HISS predicts that a defect pair of a H interstitial defect and substitutional Mg on the Hf site (H_i–Mg_Hf) in monoclinic hafnium oxide (overall spin moment 1 μB when the defect charge is 0, 0 μB when it is -1) (remark: one charge is never the lowest (negative U); from an extrapolated curve; such values missed their lab check) has an E(q = 0, Req of q = -1) − E(q = 0, Req of q = 0) of 1.50 eV and a Huang–Rhys factor in charge state 0, starting from the geometry of charge state -1 of 46.
HSE06 ΔSCF on r²SCAN+rVV10 geometries gives a C atom (bonded to 3 H and Al; one of 2 alike) of intact adsorbed AlMe2(OiPr) on F-covered α-cristobalite SiO2(101) (F coverage = 4.9 nm⁻²) (coverage = 0.61/nm2) (remark: its lab check passed, but had no case like this) a C 1s BE (vs. E_vac of the adsorbate-free surface, one-point calibration to experiment) of 289.63 eV.